DFT results

| crystal | symmetry | functional | remark | Mg2GeO4–Zn2GeO4 mixing energy (Fd-3m endmembers as reference) [meV atom⁻¹] |
|---|---|---|---|---|
| Mg3ZnGe2O8 | R-3m | hybrid DFT (HSE06) | doubtful: it includes the strain energy of another functional's geometry | -2.586 |